crystal, system, method, remark, result
Pca2_1 Hf0.5Zr0.5O2 (011) slab in vacuum (8 cation layers), "polar axis c, Hf and Zr in alternate planes, with 1 × (O added as a peroxide) on each face per 37 Å² cell, faces named by its polarization as cut", HSE06 on r2SCAN+rVV10 geometries, "not checked against measurements; the film left that phase as it relaxed, and what it became depends on the search; the k-mesh can miss a band edge", ionization potential of the positively poled surface 7.29 eV; ionization energy (IE) at the face with negative polarization charge 7.28 eV; E_vac − E_CBM at the positive polar face 1.82 eV; electron affinity E_vac − E_C on the side with negative bound polarization charge 1.82 eV; calculated band gap (counting any surface states) 5.46 eV
a free-standing (001) film of 6 cation layers cut from monoclinic (P21/c) ZrO2, "2×1 cell, bare, doped with 1 Si for Zr per 54 Å² cell, dopants in the second cation layer", one-shot HSE06 on r2SCAN+rVV10 orbitals and geometries, not checked against measurements; the k-mesh can miss a band edge, ionization energy of the surface near the dopants 8.61 eV; ionisation potential of the surface furthest from the dopants 8.86 eV; EA (surface nearest the dopants) 3.26 eV; E_EA at the face opposite the dopant side 3.51 eV; calculated band gap (counting any surface states) 5.34 eV
"free-standing TiO2(110) thin film (rutile, P42/mnm, 6 cation layers)", "1 Zn_Ti and 1 V_O in a bare 2×1 cell of 38 Å², dopants in the first subsurface cation layer", r2SCAN+rVV10, not checked against measurements; the k-mesh can miss a band edge, ionization energy of the surface near the dopants 8.04 eV; ionisation potential of the surface furthest from the dopants 7.57 eV; EA (surface nearest the dopants) 5.74 eV; E_EA at the face opposite the dopant side 5.26 eV; calculated band gap (counting any surface states) 2.30 eV
a free-standing (001) film of 6 cation layers cut from polar orthorhombic (Pca21) Hf0.5Zr0.5O2, "polar axis c, Hf and Zr in alternate planes, 1×2 cell, with 2 × (OH⁻ added on the positive face and H⁺ added on the negative face), doped with 2 Sc for Hf and 1 O vacancy per 53 Å² cell, dopants in the outermost cation layer at the polarization's positive face", one-shot HSE06 on r2SCAN+rVV10 orbitals and geometries, not checked against measurements; includes a lasting rearrangement of the host; sensitive to the arrangement of H; the k-mesh can miss a band edge, ionization potential of the positively poled surface 7.70 eV; ionization energy (IE) at the face with negative polarization charge 6.39 eV; E_vac − E_CBM at the positive polar face 2.62 eV; electron affinity E_vac − E_C on the side with negative bound polarization charge 1.32 eV; calculated band gap (counting any surface states) 5.08 eV
unsupported (-111) nanosheet comprising 6 cationic layers of m-Hf0.5Zr0.5O2 (P21/c), "alternating Hf and Zr layers, bare, 2 Lu and 1 V_O per 44 Å² cell with Lu substituted for Hf, dopants in the outermost cation layer", one-shot HSE06 on r2SCAN+rVV10 orbitals and geometries, not checked against measurements; the k-mesh can miss a band edge; 4f levels left out, ionization energy of the surface near the dopants 6.70 eV; ionisation potential of the surface furthest from the dopants 7.59 eV; EA (surface nearest the dopants) 1.59 eV; E_EA at the face opposite the dopant side 2.48 eV; calculated band gap (counting any surface states) 5.11 eV
Pca2_1 ZrO2 (101) slab in vacuum (8 cation layers), "polarization along c, NH substituted for O on both surfaces, 1 per surface per 37 Å² cell", r2SCAN+rVV10, the same calculation in HSE06 missed its lab check; it may have no barrier to the lower form; sensitive to the arrangement of H; only metastable; the k-mesh can miss a band edge, E_vac − E_VBM(bulk) at the negative polar surface 6.99 eV
Pca2_1 Hf0.5Zr0.5O2 (111) slab in vacuum (6 cation layers), "polar axis c, Hf and Zr in alternate planes, with 1 × (OH⁻ added on the positive face and H⁺ added on the negative face), doped with 1 Ti for Hf per 45 Å² cell, dopants in the outermost cation layer at the polarization's negative face", one-shot HSE06 on r2SCAN+rVV10 orbitals and geometries, not checked against measurements; sensitive to the arrangement of H; the k-mesh can miss a band edge, ionization potential of the positively poled surface 7.35 eV; ionization energy (IE) at the face with negative polarization charge 6.83 eV; E_vac − E_CBM at the positive polar face 2.63 eV; electron affinity E_vac − E_C on the side with negative bound polarization charge 2.11 eV; calculated band gap (counting any surface states) 4.71 eV
"substrate-free ultrathin HfO2 film (polar orthorhombic Pmn21 parent phase, (010) orientation, 6 cation layers)", "indices for (a, b, c) = (3.4, 5.1, 3.8) Å, 2 H2O(ads) per 26 Å² on each side", r2SCAN+rVV10, the same calculation in HSE06 missed its lab check; sensitive to the arrangement of H; the k-mesh can miss a band edge, ionisation energy from the bulk band edge (mean of both faces) 6.48 eV
"freestanding (111) film of cubic-phase CeO2 (fluorite, space group Fm-3m) with a thickness of 5 cation layers", NH-for-O exchange at a coverage of 3 per 51 Å² on each surface, one-shot HSE06 on r2SCAN+rVV10 orbitals and geometries, not checked against measurements; sensitive to the arrangement of H; the k-mesh can miss a band edge, ionisation energy I (mean of top and bottom faces) 5.63 eV
unsupported (-111) nanosheet comprising 6 cationic layers of m-Hf0.5Zr0.5O2 (P21/c), "Hf and Zr on alternating cation planes, unpassivated surfaces, 1 Zn_Hf and 1 V_O per 44 Å² supercell, dopants in the next-to-outermost cation layer", r2SCAN+rVV10, not checked against measurements; the k-mesh can miss a band edge, ionization energy of the surface near the dopants 6.74 eV; ionisation potential of the surface furthest from the dopants 6.82 eV; EA (surface nearest the dopants) 2.72 eV; E_EA at the face opposite the dopant side 2.79 eV; calculated band gap (counting any surface states) 4.02 eV
unsupported (001) nanosheet comprising 6 cationic layers of m-Hf0.5Zr0.5O2 (P21/c), "Hf and Zr planes in alternation, 2×1 cell, bare slab, 2 Ga substituted for Hf and 1 O vacancy per 53 Å² cell, dopants in the surface cation layer of the pre-doping lower-vacuum-level face", one-shot HSE06 on r2SCAN+rVV10 orbitals and geometries, not checked against measurements; the k-mesh can miss a band edge, "ionisation energy at the face with the higher vacuum level before doping 8.67 eV; ionization potential, face with the lower vacuum level before doping 8.68 eV; EA, face with the higher undoped vacuum level 3.29 eV; electron affinity on the side that had the lower vacuum level in the undoped film 3.31 eV; calculated band gap (counting any surface states) 5.37 eV"
substrate-free (01-11) slab of 6 cation planes cut from hexagonal La2O3 (space group P-3m1), "indices based on a 3.9 × 3.9 × 6.1 Å unit cell, 2×1 supercell, coverage of 8 H2O per 55 Å² on each side", one-shot HSE06 on r2SCAN+rVV10 orbitals and geometries, not checked against measurements; some molecules are loosely bound and turn easily; sensitive to the arrangement of H; the k-mesh can miss a band edge, ionisation energy I (mean of top and bottom faces) 5.92 eV; electron affinity averaged over both surfaces 0.89 eV; calculated band gap (counting any surface states) 5.03 eV
a free-standing (-201) film of 6 cation layers cut from β (C2/m) Ga2O3, "indexed on a 12.2 × 3.0 × 5.8 Å cell, 2×1 cell, with 1 × (O replaced by 2 Cl) on each face per 45 Å² cell", r2SCAN+rVV10, the same calculation in HSE06 missed its lab check; the k-mesh can miss a band edge, ionisation energy from the bulk band edge (mean of both faces) 8.94 eV
"free-standing TiO2(110) thin film (rutile, P42/mnm, 6 cation layers)", "2×1 cell, bare, 2 Y on Ti sites and 1 O vacancy per 38 Å² cell, dopants in the middle layers", r2SCAN+rVV10, not checked against measurements; the k-mesh can miss a band edge, IE (higher-E_vac face) 7.81 eV; depth of the valence band maximum below the lower of the two surface vacuum levels 7.15 eV; depth of the conduction band minimum below the higher of the two surface vacuum levels 5.83 eV; electron affinity E_ea of the termination with the lower vacuum energy 5.17 eV; calculated band gap (counting any surface states) 1.98 eV